Calculated properties

* RbPtTeO6 [#149]: r²SCAN rubidium 4p occupation number per atom 6.0, mean energy of the filled rubidium 4p states measured from the Fermi level -8.64 eV, platinum 5d occupation number per atom 7.3, mean energy of the filled platinum 5d states measured from the Fermi level -4.39 eV, tellurium 5s occupation number per atom 0.8, mean energy of the filled tellurium 5s states measured from the Fermi level -9.82 eV